Computed values

According to DFT (r2SCAN), the (013) surface of orthorhombic Ni2Si (non-spin-polarized) has a specific surface energy of 1.92 J/m².
At the r2SCAN+rVV10 level, orthorhombic ZnCeCsTe3 in Cmcm shows a cell volume per atom of 37.6 Å3/atom.